{"formula": "Ti3VWC5", "sg": "R3m", "case": "B substituting for C (site 4 of 5), 1 in 20", "xc": "DFT-PBEsol", "near-Fermi-level density of states (DOS, window half-width ≈ 0.4 eV) [states/eV per atom]": 0.343}
{"formula": "Th2NSbO", "sg": "I-4m2", "xc": "DFT-HSE06", "electron effective mass m* [m0]": 0.44}
{"formula": "HfPd₂P₂", "sg": "P3̄m1, trigonal", "xc": "DFT-r2SCAN", "volume [Å³/atom]": 16}
{"formula": "CdZn₅S₅Se", "sg": "Cm, monoclinic", "case": "As on the S site (As_S) (site 1 of 5), sublattice concentration 1/15", "xc": "PBEsol+U", "remark": "doubtful: the moment doesn't fit the electron count, so bands are partly filled on this k-mesh", "cell spin magnetic moment [μB]": 0.605, "maximum spin magnetic moment on a single atom [μB]": 0.153}
{"formula": "FeNi2", "sg": "I4/mmm", "case": "(110) surface, 5.2 Å film", "xc": "r2SCAN+rVV10", "remark": "doubtful: it includes the strain energy of another functional's geometry", "surface energy γ [J/m^2]": 2.8}
{"formula": "titanium disulphide (TiS₂)", "sg": "I4₁/amd, tetragonal", "case": "P on the S site (P_S), sublattice concentration 1/32", "xc": "optB88-vdW", "remark": "doubtful: it includes the strain energy of another functional's geometry", "substitutional energy [eV]": 2.3}
{"formula": "Zr₃In", "case": "film with its surfaces parallel to the (0001) planes, about 10 Å thick, with aluminum in place of the outermost indium", "xc": "DFT-r2SCAN", "near-Fermi-level density of states (DOS, window half-width ≈ 0.2 eV) [states/eV per atom]": 1.335}
{"formula": "CdZn₄S₄Se(100) surface", "sg": "I4̄m2, tetragonal", "case": "7.8 Å thick film", "xc": "HISS", "calculated energy band gap [eV]": 3.5}
{"formula": "Sc₂ZrO", "sg": "Cmmm, orthorhombic", "xc": "r2SCAN-L", "near-Fermi-level density of states (DOS, window half-width ≈ 0.2 eV) [states/eV per atom]": 0.933, "⟨v_F⟩ [10⁵ m/s]": 2.850}
{"formula": "ScRu₂Bi(110) surface", "sg": "Fm3̄m, cubic", "case": "9.1 Å thick film", "xc": "HSE12s+SOC", "workfunction [eV]": 3.9}
{"formula": "InAl₂P₂As", "sg": "I4̄m2, tetragonal", "xc": "BEEF-vdW", "hole conductivity effective mass (directional harmonic mean) [m0]": 0.270}
{"formula": "NaFeH₃", "sg": "P6₃/mmc, hexagonal", "case": "Li on the Fe site (Li_Fe), sublattice concentration 1/6", "xc": "DFT-r2SCAN", "a [Å]": 5.109, "c lattice constant [Å]": 4.626, "⟨d_NN⟩ (dopant site, 6-fold coordination) [Å]": 1.942, "per-atom volume change ΔV/V_0 [%]": 3.050}
{"formula": "Ag₄Si(110) surface", "sg": "P4̄2₁c, tetragonal", "case": "7.7 Å thick film", "xc": "DFT-PBEsol", "workfunction [eV]": 4.3}
{"formula": "triclinic CaGe₂O₅", "case": "Nb on the Ca site (Nb_Ca), with 25% niobium", "xc": "r2SCAN+D3(BJ)", "remark": "doubtful: the moment doesn't fit the electron count, so bands are partly filled on this k-mesh", "cell spin magnetic moment [μB]": 2.091, "maximum spin magnetic moment on a single atom [μB]": 1.175}
{"formula": "LaNiBi", "sg": "F4̄3m, cubic", "case": "neutral Bi vacancy (V_Bi), 24-atom simulation cell", "xc": "PBEsol+DMFT", "highest long-lived on-site d-electron moment in the paramagnetic (PM) phase [μB]": 0.018, "maximum instantaneous local moment of a d shell [μB]": 0.964}
{"formula": "ScSbSe₂Te", "sg": "P1, triclinic", "case": "neutral Sc vacancy (V_Sc) (next to 6 Se), 30-atom simulation cell", "xc": "r2SCAN+D3(BJ)", "mean radial displacement of the defect's first coordination shell (positive outward) [Å]": 0.134, "displacement d_max of the most displaced host atom [Å]": 0.229}
{"formula": "MgNi₅", "case": "film with its surfaces parallel to the (010) planes, about 11 Å thick, with gold in place of the outermost nickel", "xc": "DFT-PBEsol", "workfunction [eV]": 5.2}
{"formula": "Re₃PtFe₄", "sg": "Fmm2, orthorhombic", "xc": "DFT-HSE06", "near-Fermi-level density of states (DOS, window half-width ≈ 0.4 eV) [states/eV per atom]": 0.605}
{"formula": "SbSeCl", "sg": "C2/m", "case": "sheet, 1 layer", "xc": "r2SCAN+D3(BJ)", "energy of cleavage [J/m^2]": 0.3}
{"formula": "YAsO", "sg": "Imm2, orthorhombic", "xc": "SevenNet-l3i5 (machine-learned potential)", "G_H [GPa]": 38.70, "VRH Young's modulus [GPa]": 101.2, "polycrystalline Poisson's ratio ν (Hill average)": 0.307, "longitudinal sound speed in the polycrystalline material [km/s]": 5.127, "aggregate shear-wave velocity V_S [km/s]": 2.706, "Debye temperature from elastic constants [K]": 338.5}
{"formula": "trinickel aluminide (Ni₃Al)", "sg": "P6₃/mmc, hexagonal", "case": "neutral Ni vacancy (V_Ni), 24-atom simulation cell", "xc": "DFT-PBEsol", "near-Fermi-level density of states (DOS, window half-width ≈ 0.4 eV) [states/eV per atom]": 1.029, "electron spin polarization in an energy window around E_F [%]": -15.44, "maximum spin magnetic moment on a single atom [μB]": 0.185}
{"formula": "TiTa₄W₅", "sg": "P4/mmm, tetragonal", "xc": "GAM", "near-Fermi-level density of states (DOS, window half-width ≈ 0.2 eV) [states/eV per atom]": 0.946}
{"formula": "Ge₃O₄", "case": "film with its surfaces parallel to the (010) planes, about 12 Å thick, with selenium in place of the outermost oxygen", "xc": "DFT-HSE06", "near-Fermi-level density of states (DOS, window half-width ≈ 0.2 eV) [states/eV per atom]": 0.047}
{"formula": "KAgReBr6", "sg": "P312", "xc": "DFT-PBEsol", "electron effective mass m* [m0]": 1.14}
{"formula": "PdNiGe", "sg": "P4/nmm, tetragonal", "case": "Sb on the Pd site (Sb_Pd), sublattice concentration 1/8", "xc": "LAK", "near-Fermi-level density of states (DOS, window half-width ≈ 0.4 eV) [states/eV per atom]": 0.380}
{"formula": "TaMo", "sg": "I4/mmm", "case": "Zr substituting for Ta (8-fold site), 1 in 16", "xc": "DFT-r2SCAN", "substitutional energy [eV]": 0.7}
{"formula": "YAgSeTe", "sg": "Cmm2, orthorhombic", "case": "neutral Te-on-Se antisite defect (Te_Se), 32-atom simulation cell", "xc": "DFT-HSE06", "calculated largest energy gap near the Fermi level [eV]": 1.342, "calculated energy separation between the highest filled and lowest empty states [eV]": 1.342}
{"formula": "Mn₂Pt₅Zn(100) surface", "sg": "Pbam, orthorhombic", "case": "5.4 Å thick film", "xc": "DFT-PBEsol", "electron spin polarization in an energy window around E_F [%]": 29.30, "maximum spin magnetic moment on a single atom [μB]": 3.957}
{"formula": "Zr₃Ta₃Al₂C₄", "sg": "P3m1, trigonal", "case": "neutral Al-on-Zr antisite defect (Al_Zr) (site 3 of 3), 36-atom cell, chemical potentials of the pure elements", "xc": "DFT-r2SCAN", "E_form [eV]": 3.5}
{"formula": "TaW2Mo", "sg": "P4mm", "xc": "PET-OMat-S (machine-learned potential)", "G_H [GPa]": 104.4, "VRH Young's modulus [GPa]": 276.1, "stiffness matrix element C11 [GPa]": 426.5, "stiffness matrix element C12 [GPa]": 177.7, "stiffness matrix element C13 [GPa]": 176.1, "stiffness matrix element C33 [GPa]": 417.8}
{"formula": "ZrTiNbN₃(110) surface", "sg": "I4mm, tetragonal", "case": "6.6 Å thick film", "xc": "DFT-r2SCAN", "near-Fermi-level density of states (DOS, window half-width ≈ 0.2 eV) [states/eV per atom]": 0.401}
{"formula": "RbHgF2Br", "sg": "P21/m", "case": "(010) surface, 9.7 Å film", "xc": "DFT (LDA)", "remark": "doubtful: it includes the strain energy of another functional's geometry", "surface energy γ [J/m^2]": 0.2}